DFT results

a-SiO2 with a surface OH coverage of 4.1 per nm², (tert-butyl)phosphine adsorbed, slab cell with a surface area of 1.45 nm² / ωB97M-V//r²SCAN+rVV10 (remark: not checked against measurements; one patch of a glass that a learned potential made; the slab has a lower form) / molecular adsorption energy (negative if bound): -0.84 eV
Ru(0001) (clean surface), bis(ethylcyclopentadienyl)ruthenium adsorbed on a full inhibitor layer of methoxytrimethylsilane (bound by SiMe3(OMe) → SiC4H11O* + ½ H2; 2.5 per nm²), slab cell with a surface area of 1.57 nm² / rev-vdW-DF2//r²SCAN+rVV10 (remark: not checked against measurements) / molecular adsorption energy (negative if bound): -0.60 eV
bare W(110), bis(ethylcyclopentadienyl)ruthenium adsorbed on a full inhibitor layer of butanethiol (bound by BuSH → C4H9* + S* + ½ H2; 2.7 per nm²), 1.48 nm² cell / rev-vdW-DF2//r²SCAN+rVV10 (remark: not checked against measurements) / molecular adsorption energy (negative if bound): -0.82 eV
clean (100) surface of TiN, MoF6 adsorbed on a full inhibitor layer of butanal (bound by butanal → C4H7O* + ½ H2; 5.6 per nm²), less one molecule per cell,, slab cell with a surface area of 1.78 nm² / r²SCAN+rVV10 (remark: not checked against measurements) / molecular adsorption energy (negative if bound): -4.17 eV
amorphous Si3N4 with 4.3×10¹⁴ cm⁻² NH2 and 4.3×10¹⁴ cm⁻² NH, 1-hexene adsorbed, slab cell with a surface area of 1.16 nm² / ωB97M-V//r²SCAN+rVV10 (remark: not checked against measurements; one patch of a glass that a learned potential made; the slab has a lower form) / molecular adsorption energy (negative if bound): -0.72 eV
pristine amorphous Al2O3, MoF6 adsorbed, slab cell with a surface area of 1.11 nm² / rev-vdW-DF2//r²SCAN+rVV10 (remark: this method missed its lab check on desorption; one patch of a glass that a learned potential made; the adsorbed molecule has a nearly broken bond) / molecular adsorption energy (negative if bound): -2.16 eV